Calculated properties

Formula; Symmetry; Case; Functional; Result
Pd3AgTe(010) slab; P2_1/m, no. 11; 4.7-Å-thick slab; WC; WF 4.44 eV
InVO4-V; -; Ta incorporated on the vanadium sublattice, 1-in-4 replacement; DFT-PBEsol; "calculated largest Eg near the Fermi energy 1.958 eV; calculated gap between the highest occupied and lowest unoccupied levels 1.958 eV"